At the optB88-vdW//rev-vdW-DF2 level, HCl adsorbed on Si-terminated PtSi(011) (axes b < a < c) precovered with 7.6 Pt per nm² (1.58 nm² cell) (remark: the same calculation in rev-vdW-DF2 missed its lab check on clean surfaces; an adsorbed state may be short-lived; the layer has a lower arrangement that the search missed; it binds differently on the clean surface) shows a coverage-induced change in adsorption energy from the clean surface (positive if weaker) of -0.11 eV.
At the DFT-r2SCAN level, an In atom (bonded to 6 O; 3.31 Å from the defect) at interstitial H (charge -1; as a hydroxyl; nearest metals Zn at 2.2 Å, In at 2.3 Å, In at 2.4 Å, In at 2.6 Å and Zn at 2.7 Å) in non-crystalline In-Zn oxide of metal composition In:Zn = 2:1 (remark: such values missed their lab check, which had only other elements; a learned potential made the glass; it may ionize in a larger cell; metals trap two of the electrons, and in HSE06 such forms are almost never as stable as charge +1; includes a lasting rearrangement of the glass) shows an indium-115 quadrupolar coupling C_Q of -109 MHz and an asymmetry parameter of the nuclear quadrupole interaction of 0.60.
At the HSE06 on r2SCAN geometries level, an O atom (bonded to 4 Zn at 1.91 to 2.05 Å) in non-crystalline Ga-Zn oxide of metal composition Ga:Zn = 1:5 (quenched sample no. 7, free of defects) (remark: such values missed their lab check; a learned potential made the glass) shows a ¹⁷O QCC (C_Q) of -2.18 MHz.
At the DFT-r2SCAN level, the Mg(Si)–P(Si) center in 4H-silicon carbide [#186] (lowest-energy structure taken separately for each charge) (remark: not checked against measurements) shows a lowest principal elastic dipole moment at charge 0 (positive sign: defect expands the lattice) of 2.3 eV, a second-largest principal component of the elastic dipole tensor for charge state 0 (positive if the defect expands the lattice) of 7.0 eV and a maximum eigenvalue of the elastic dipole tensor Pij for q = 0 (positive = expansive) of 10.8 eV.
According to DFT-HSE06, a C(Y) center in orthorhombic yttrium trifluoride [#62] (using elemental reference phases for the atomic chemical potentials) (remark: a hybrid suits this metal reservoir poorly; not checked against measurements) has a charge-state -4 formation energy (EF at the VB maximum) of 42.07 eV.
At the r2SCAN+rVV10 on r2SCAN geometries level, an extra Sn atom in amorphous In2O3 (Fermi level at mid-gap) (remark: not checked against measurements; a learned potential made the glass; the cell was lower at charge +3, which isn't counted) shows a most stable charge state of 4 e.
According to DFT-r2SCAN, a Si vacancy near the interface of SiO2 on Si(111) (1.5 Å into the Si from interface 2, at a site bonded to 4 Si, Fermi level at the VBM of Si, against Si) (remark: one site in one model; includes a wider rearrangement of the stack; not checked against measurements) has a defect formation energy in charge state 0 of 3.29 eV.
According to ωB97M-V/SMD//B3LYP-D4, aqueous acid attack by H3O⁺ on cluster-modeled InP (In(OH)2(H2O)-PH2) with hydrolytic In-P bond rupture (2 extra explicit H2O, [etchant] = 1 M, hydrolysis pathway) (remark: this method missed its lab check; includes the metal's uptake of water; the metal may hold too few waters) has a Gibbs free energy of the reactant complex relative to the separated reactants at 25 °C of -51.1 kJ/mol, a TS1 free energy relative to the separate reactants at 25 °C (3 H transfers) of 40.0 kJ/mol, a free energy ΔG of the uncleaved intermediate (no group other than water added to the metal) measured from the separate reactants at 25 °C of -18.2 kJ/mol, a relative free energy of TS2 at 25 °C (In-P cleavage, separated reactants taken as zero) of -6.4 kJ/mol and a G_rel of the product complex (25 °C, reference: infinitely separated reactants) of -24.6 kJ/mol.
According to r2SCAN+rVV10, the etch step CHF3(g) → CHF2 (on 1 Ag) + F (on 3 Ag) (CHF3 breaking its C-F bond) on clean (111) surface of silver (cell area 1.15 nm²) has a ZPE correction to Ea (from the adsorbed state) of -0.13 eV, a change in zero-point energy from the separated reactants to the transition state of -0.13 eV, a zero-point energy change upon adsorption prior to reaction of 0.01 eV and a ΔZPE of reaction (separated reactants → product) of -0.09 eV.
At the HISS level, interstitial H near the interface of SiO2 on relaxed Si0.25Ge0.75(001) (1.2 Å into the amorphous SiO2 from interface 2, bonded to 1 Ge at charge +1, bonded to 1 Si at charge -1, Fermi level at the VBM of Si0.25Ge0.75, against H2 molecules) (remark: one site in one model; not checked against measurements) shows a defect formation energy in charge state +1 of 0.93 eV.
According to LAK ΔSCF on r2SCAN geometries, an In atom (neighbours O at 2.11, 2.19, 2.24, 2.39 and 2.45 Å; H at 1.77 Å; nearest metal In at 3.30 Å; 1.77 Å from the defect) at an O vacancy holding two H (charge 0; as two H on metals; the missing O was bonded to 2 In and 1 Zn; nearest metals Zn at 1.9 Å, In at 2.2 Å, In at 2.4 Å, Zn at 3.2 Å and In at 3.4 Å) in amorphous In-Zn oxide (In:Zn = 5:1) (remark: not checked against measurements; a learned potential made the glass; the structure isn't a minimum in HSE06) has a XPS chemical shift ΔEb of the In 3d level relative to its mean in the defect-free film of -0.05 eV.
At the LAK on r2SCAN geometries level, an O atom (neighbours Ga at 1.90 Å (which has 3 O), Ga at 1.92 Å (4 O), Ga at 1.95 Å (5 O); 6.61 Å from the defect) at an O vacancy (charge +1; the missing O was bonded to 4 Ga; nearest metals Ga at 1.8 Å, Ga at 2.0 Å, Ga at 2.2 Å, Ga at 2.4 Å and Ga at 3.0 Å) in amorphous Ga-Zn oxide (Ga:Zn = 5:1) (remark: a learned potential made the glass; this form is never the stable one in HSE06) shows a spin-up minus spin-down s-electron count in the atomic PAW sphere of 0.010 electrons and a p-projected spin density integrated over the atomic PAW sphere of 0.062 electrons.
At the G0W0@ωB97X-D3(BJ)//ωB97X-D3(BJ) level, gaseous PdOBr (name: bromooxopalladium) (remark: not checked against measurements) shows an ionisation energy of occupied level 1, counted from the highest, degenerate levels grouped of 10.2 eV, an ionisation energy of occupied level 2, counted from the highest, degenerate levels grouped of 10.3 eV, an ionisation energy of occupied level 3, counted from the highest, degenerate levels grouped of 10.9 eV, an ionisation energy of occupied level 4, counted from the highest, degenerate levels grouped of 11.3 eV, an ionisation energy of occupied level 5, counted from the highest, degenerate levels grouped of 12.1 eV and an ionisation energy of occupied level 6, counted from the highest, degenerate levels grouped of 12.1 eV.
At the harmonic transition-state theory on optB88-vdW//rev-vdW-DF2 level, the HfSi(210) surface reaction SiCl2OCH3* → SiClOCH3* + Cl* (Si-terminated slab, cell edges b < c < a) (remark: the same calculation in rev-vdW-DF2 missed its lab check on barriers) shows a log10 of the forward rate coefficient in s⁻¹ at 200 °C of 12.5, a log10 of the forward rate coefficient in s⁻¹ at 300 °C of 12.6, a log10 of the forward rate coefficient in s⁻¹ at 400 °C of 12.6 and a log10 of the site-normalized backward rate constant in s⁻¹ at unit coverages, 300 °C of 10.5.
At the DD-PBE0 on HSE06 geometries level, the N(As)–H(i) center in zinc-blende gallium(III) arsenide [#216] (charge 0, spin 1/2, about C3v symmetry, nucleus: N with 1 H at 1.04 Å and 3 Ga at 2.05 Å, part of the defect, 3.23 Å from the atom with the most spin) shows an isotropic hyperfine parameter A_iso of ¹⁴N of 49.9 MHz, an axial part b of the ¹⁴N hyperfine interaction (A∥ = a_iso + 2b) of 3.27 MHz, a ¹⁴N quadrupole coupling constant e²qQ/h of -0.05 MHz and an integrated spin magnetization in the atom's Voronoi volume of 0.064 electrons.
According to r2SCAN+rVV10, CoCp2 adsorbed on bare Cu2O(111) (undissociated, 0.81 molecules/nm²) (remark: partly dissociated, with a bond stretched by over 18%; a dense layer's value rather than a lone molecule's; the surface is metastable, as it has a lower form) has a sum of the net atomic Bader charges over the adsorbate of 0.13 e, a ΔE_vac on adsorption of -1.02 eV and an adsorbate magnetic moment, Hirshfeld spin analysis, magnitude of 0.95 Bohr magnetons.